Simulation summary

the lithium calcium copper sulfide Li3CaCuS3 (space group R3m) was studied in DFT-HSE06, where its theoretical least direct gap equals 3.30 eV.

t-sodium tetrathioantimonate was studied in DFT-HSE06, where its theoretical least direct gap equals 3.17 eV, its theoretical band gap with spin-orbit coupling equals 3.16 eV, its density equals 2.80 g/cm³ and its energy above competing phases equals -10 meV/atom.

TlCuFe2Se2S2 (space group I-4m2) was studied in DFT-HSE06, where its theoretical least direct gap equals 1.63 eV and its theoretical band gap with spin-orbit coupling equals 1.33 eV.

Be4AlHC2O (space group P6_3mc) was studied in DFT-HSE06, where its theoretical least direct gap equals 3.87 eV.

Within r2SCANh, Dy3CuSiS7 (space group P6_3) (remark: 4f levels left out) is found to have a theoretical least direct gap of 2.89 eV.

Within DFT-HSE06, selenium(IV) oxide (space group Cccm) is found to have a theoretical least direct gap of 5.37 eV.

the barium lanthanum gallium arsenide BaLa2Ga2As4 (space group P2_1/c) was studied in DFT-r2SCAN, where its theoretical least direct gap equals 0.70 eV.

Within DFT-r2SCAN, the magnesium gallium oxide Mg3Ga2O6 (space group Pmma) is found to have a theoretical least direct gap of 3.07 eV.

Within r2SCAN+rVV10, Zr2CO6 (space group P-1) is found to have a theoretical least direct gap of 4.09 eV.

Within DFT-HSE06, MgReN3 (space group P21) is found to have a theoretical least direct gap of 2.77 eV.

Within DFT-HSE06, the manganese tin telluride Mn4SnTe2 (space group I4/mmm) is found to have a theoretical least direct gap of 1.18 eV.

ZnSn2SiO5 (space group P2_1) was studied in r2SCAN+rVV10, where its theoretical least direct gap equals 2.25 eV.

LaGaHf2O6 (space group Pmc21) was studied in DFT-HSE06, where its theoretical least direct gap equals 3.71 eV and its theoretical band gap with spin-orbit coupling equals 3.68 eV.

Within r2SCAN+rVV10, scandium sesquitelluride (space group P2_1/m) is found to have a theoretical least direct gap of 0.49 eV.

Within DFT-r2SCAN, the cadmium beryllium oxide Cd2BeO3 (space group P2_1) is found to have a theoretical least direct gap of 1.35 eV.

Sr9Ga20O34Cl10 (space group P-3) was studied in r2SCANh, where its theoretical least direct gap equals 4.11 eV, its theoretical band gap with spin-orbit coupling equals 3.62 eV, its density equals 4.69 g/cm³ and its energy above competing phases equals 54 meV/atom.